[hybrid DFT (HSE06)] Al2PSb (R3m), -1.2% biaxial strain in the (0001) plane: calculated minimum direct energy gap = 1.128 eV
[hybrid DFT (HSE06)] CdPb2S3 (Immm), +1.6% biaxial strain in the (001) plane, other dimensions held: calculated minimum direct energy gap = 1.792 eV
[DFT (PBEsol)] BaRhIrSi2 (I-4m2): frequency of the lowest Γ-point optical mode (negative values denote imaginary frequencies) = 99.21 cm⁻¹, basal-plane resistivity due to electron-phonon scattering at 300 K = 27.61 uOhm cm, c-axis ρ_e-ph at 300 K = 11.12 uOhm cm, λ_ep = 0.179, mean free path l_e of conduction electrons at 300 K = 15.07 nm
[LAK] Pb4Se2STe (Cmmm) (remark: doubtful: the cell and its end members may not have kept one structure): enthalpy of mixing ΔH_mix from the Cmmm end members Pb4Se3Te and Pb4S3Te = -6.564 meV/atom
[hybrid DFT (HSE06)] AuAs (P21/m): calculated electronic band gap = 0.00 eV
[DFT (r2SCAN)] CdZn4S5 (R3m), +5.4% shear strain between [0001] and [11-20]: ΔE vs. the undeformed cell = 4.582 meV/atom, shear stress τ = 1.313 GPa
[DFT (PBEsol)] InGa3As3Sb (Pm), on the lattice of InGa3P3Sb: frequency of the lowest Γ-point optical mode (negative values denote imaginary frequencies) = 19.93 cm⁻¹
[DFT (LDA)] MnHgCl2 (C2/m): total magnetic moment per atom = 0.00 μB/atom